Simulation summary

## aqueous reaction between the OH⁻ anion and Si(CH2SiH3)F2-CH2SiH3 (a cluster analogue of SiC or SiCO) that breaks the Si–C linkage, 3 further explicit waters, etchant at 1 mol/L, associative path
ωB97M-V/SMD//B3LYP-D4 results
remark: this method missed its lab check
Gibbs energy barrier at 25 °C (largest rise from the reactants or any minimum reached first): 121.2 kJ/mol
log10 of the Eyring rate per bond in s⁻¹ (25 °C, 1 mol/L of etchant): -8.4
log10 of the second-order Eyring rate constant per bond in L mol⁻¹ s⁻¹ (25 °C, dilute limit): -3.9

## Si–O bond cleavage in Si(OSiH3)2(OH)-OSiH3 (a cluster model of SiO2) by aqueous NH2OH attacking through its O atom, 3 further explicit waters, etchant at 1 mol/L, associative path
r2SCAN-D4/SMD//B3LYP-D4 results
remark: this method missed its lab check
Gibbs energy barrier at 25 °C (largest rise from the reactants or any minimum reached first): 82.9 kJ/mol
log10 of the Eyring rate per bond in s⁻¹ (25 °C, 1 mol/L of etchant): -1.7

## Si–N bond scission in Si(OH)3-NHSi(CH3)3, a molecular model of SiCN, via acidic hydrolysis with H3O⁺ in water, 3 further explicit waters, etchant at 1 mol/L, an alternative to the lowest path found, associative path
PBE0-D3(BJ)/SMD//B3LYP-D4 results
remark: this method missed its lab check; the vibrations don't confirm a saddle; ωB97M-V's Si-N barriers are far below those from measured etch rates
Gibbs energy barrier at 25 °C (largest rise from the reactants or any minimum reached first): 41.3 kJ/mol

## Si–N bond cleavage by aqueous HF2⁻ in the silicon nitride cluster model Si(NHSiH3)2(NH2)-NH2, 3 further explicit waters, etchant at 1 mol/L, associative path
ωB97M-V/SMD//B3LYP-D4 results
remark: this method missed its lab check; ωB97M-V's Si-N barriers are far below those from measured etch rates
Gibbs energy barrier at 25 °C (largest rise from the reactants or any minimum reached first): 32.6 kJ/mol
log10 of the Eyring rate per bond in s⁻¹ (25 °C, 1 mol/L of etchant): 7.1
log10 of the second-order Eyring rate constant per bond in L mol⁻¹ s⁻¹ (25 °C, dilute limit): 7.1

## the aqueous cleavage of the Sn-O bond of Sn(OH)3-OSn(OH)3 (a cluster model of SnO2) by HO2⁻ (keeping its O-O bond), 3 further explicit waters, etchant at 1 mol/L, a path on which the metal first binds the new group
ωB97M-V/C-PCM//B3LYP-D4 results
remark: this method missed its lab check; the metal has fewer neighbors than in many solids, so may react far more easily than its film; the metal may hold too few waters; ωB97M-V's barriers on metals are below measured ones; forms with a further bridge, which can be much lower, were left out
Gibbs energy barrier at 25 °C (largest rise from the reactants or any minimum reached first): 41.8 kJ/mol
log10 of the Eyring rate per bond in s⁻¹ (25 °C, 1 mol/L of etchant): 5.5

## aqueous-phase scission of the Si-C linkage by HF2⁻ in the Si(CH3)2(OH)-CH3 cluster representing an organosilicate low-κ dielectric, 3 further explicit waters, etchant at 1 mol/L, an alternative to the lowest path found, dissociative path
LC-ωPBE-D3(BJ)/SMD//B3LYP-D4 results
remark: this method missed its lab check; rough, as a constrained structure stands in for a saddle
Gibbs energy barrier at 25 °C (largest rise from the reactants or any minimum reached first): 180.1 kJ/mol

## HF-mediated Si–N bond cleavage in the Si(NHSiH3)2(NH2)-NHSiH3 cluster model of SiN_x in water, 3 further explicit waters, etchant at 1 mol/L, an alternative to the lowest path found, associative path
r2SCAN-D4/SMD//B3LYP-D4 results
remark: this method missed its lab check; ωB97M-V's Si-N barriers are far below those from measured etch rates
Gibbs energy barrier at 25 °C (largest rise from the reactants or any minimum reached first): 61.3 kJ/mol

## H2PO4⁻ attack on a Ti(OH)3-OTi(OH)3 cluster representing TiO2 with Ti–O bond rupture in aqueous medium, 3 further explicit waters, etchant at 1 mol/L, a second alternative to the lowest path found, a path on which the metal first binds the new group
LC-ωPBE-D3(BJ)/SMD//B3LYP-D4 results
remark: this method missed its lab check; the metal has fewer neighbors than in many solids, so may react far more easily than its film; the metal may hold too few waters; ωB97M-V's barriers on metals are below measured ones; forms with a further bridge, which can be much lower, were left out
Gibbs energy barrier at 25 °C (largest rise from the reactants or any minimum reached first): 56.7 kJ/mol

## aqueous Ge–N bond cleavage by H2O in Ge(OH)3-NH2 (oxidized Ge nitride surface cluster), 3 further explicit waters, in pure water, associative path
ωB97M-V/C-PCM//B3LYP-D4 results
remark: this method missed its lab check
Gibbs energy barrier at 25 °C (largest rise from the reactants or any minimum reached first): 42.9 kJ/mol
log10 of the Eyring rate per bond in s⁻¹ (25 °C, in pure water): 5.3

## oxidative reaction of H2O2 with the Si–H bond of Si(GeH3)2(OH)–H (a molecular model of SiGe) in aqueous medium, 3 further explicit waters, etchant at 1 mol/L, multistep oxidation
r2SCAN-D4/SMD//B3LYP-D4 results
remark: this method missed its lab check
Gibbs energy barrier at 25 °C (largest rise from the reactants or any minimum reached first): 71.2 kJ/mol
log10 of the Eyring rate per bond in s⁻¹ (25 °C, 1 mol/L of etchant): 0.3

## OH⁻ attack on a Si(OH)2F-OSi(OH)3 cluster representing SiO2 with Si–O bond rupture in aqueous medium, 1 further explicit water, etchant at 1 mol/L, associative path
ωB97M-V/C-PCM//B3LYP-D4 results
remark: this method missed its lab check; with so few waters the separated reactants lie too high, so the etchant seems too reactive
Gibbs energy barrier at 25 °C (largest rise from the reactants or any minimum reached first): 43.0 kJ/mol
log10 of the Eyring rate per bond in s⁻¹ (25 °C, 1 mol/L of etchant): 5.3

## OH⁻ attack on a Ga(OH)2(H2O)-PH2 cluster representing GaP with Ga–P bond rupture in aqueous medium, 6 further explicit waters, etchant at 1 mol/L, hydrolysis
LC-ωPBE-D3(BJ)/SMD//B3LYP-D4 results
remark: this method missed its lab check; the metal has fewer neighbors than in many solids, so may react far more easily than its film; the metal may hold too few waters; ωB97M-V's barriers on metals are below measured ones
Gibbs energy barrier at 25 °C (largest rise from the reactants or any minimum reached first): 84.7 kJ/mol
log10 of the Eyring rate per bond in s⁻¹ (25 °C, 1 mol/L of etchant): -2.0

## the aqueous cleavage of the Si-N bond of Si(OSiH3)(NH2)2-NHSiH3 (a cluster model of silicon oxynitride) by water (helped by H3PO4), 3 further explicit waters, etchant at 1 mol/L, an alternative to the lowest path found, associative path
ωB97M-V/SMD//B3LYP-D4 results
remark: this method missed its lab check; ωB97M-V's Si-N barriers are far below those from measured etch rates
Gibbs energy barrier at 25 °C (largest rise from the reactants or any minimum reached first): 94.3 kJ/mol

## the aqueous cleavage of the Si-Si bond of SiH(SiH3)2-SiH3 (a cluster model of silicon) by OH⁻, 3 further explicit waters, etchant at 1 mol/L, associative path
ωB97M-V/C-PCM//B3LYP-D4 results
remark: this method missed its lab check
Gibbs energy barrier at 25 °C (largest rise from the reactants or any minimum reached first): 57.4 kJ/mol
log10 of the Eyring rate per bond in s⁻¹ (25 °C, 1 mol/L of etchant): 2.7

## aqueous cleavage of the Ti-N bond of Ti(NH2)3-NHTi(NH2)3 (a cluster model of a nitrogen-rich nitride of Ti) by H2O2 (keeping its O-O bond), 3 further explicit waters, etchant at 1 mol/L, an alternative to the lowest path found, a path on which the metal first binds the new group
LC-ωPBE-D3(BJ)/SMD//B3LYP-D4 results
remark: this method missed its lab check; the metal has fewer neighbors than in many solids, so may react far more easily than its film; the metal may hold too few waters; ωB97M-V's barriers on metals are below measured ones; forms with a further bridge, which can be much lower, were left out
Gibbs energy barrier at 25 °C (largest rise from the reactants or any minimum reached first): 54.1 kJ/mol

## SiH(GeH3)2-H + H2O (aqueous Si-H cleavage, SiGe cluster model), 3 further explicit waters, in pure water, direct path with no adduct
DLPNO-CCSD(T)/CBS//B3LYP-D4 plus ωB97M-V/SMD solvation results
remark: this method missed its lab check
Gibbs energy barrier at 25 °C (largest rise from the reactants or any minimum reached first): 148.3 kJ/mol
log10 of the Eyring rate per bond in s⁻¹ (25 °C, in pure water): -13.2